First-principles data

When Ba2YBiO6 in R-3 is calculated with r²SCAN, the E_form is -2.7 eV atom⁻¹.
We ran r²SCAN on Sc2Re2C3 in C2/m and found that its E_form is -0.5 eV atom⁻¹.
We ran r²SCAN on MnPdAs2 in P-3m1 and found that its E_form is -0.4 eV atom⁻¹.
When KAsO2 in Pbcm is calculated with r2SCAN+rVV10, the E_form is -1.7 eV atom⁻¹.
We ran r²SCAN on LiC3 in P6/mmm and found that its E_form is 0.0 eV atom⁻¹.
We ran PBE on KPt2 in Fd-3m and found that its E_form is -0.2 eV atom⁻¹.
We ran r²SCAN on hexagonal Na3Bi in P63/mmc and found that its E_form is -0.5 eV atom⁻¹. Experimentally, Na3Bi (P63/mmc) has a formation enthalpy of -190.5 kJ/mol.
We ran r²SCAN on K14Cd9Tl21 in P-62m and found that its E_form is -0.2 eV atom⁻¹.
When Ba3Ga2N4 in Pnna is calculated with r²SCAN, the E_form is -0.7 eV atom⁻¹.
We ran PBEsol on Rh2CdSn in Fm-3m and found that its E_form is -0.4 eV atom⁻¹.
We ran r²SCAN on ZrSiAs in P4/nmm and found that its E_form is -0.8 eV atom⁻¹.
We ran r2SCAN+rVV10 on SrGa2Br5Cl in P212121 and found that its E_form is -1.5 eV atom⁻¹.